Simulation summary

| Crystal | Symmetry | Method | Remark | ΔE_f [eV per atom] |
|---|---|---|---|---|
| cubic nickel digermanide (NiGe2) | Fm-3m | LDA | doubtful: it includes the strain energy of another functional's geometry | -0.2 |
| rhombohedral calcium metastannate (CaSnO3) | R-3 | optB86b-vdW | doubtful: it includes the strain energy of another functional's geometry | -2.5 |